Calculated properties

* La2TeS2 (space group I-42d): r2SCAN+rVV10 enthalpy of formation -2.2 eV/atom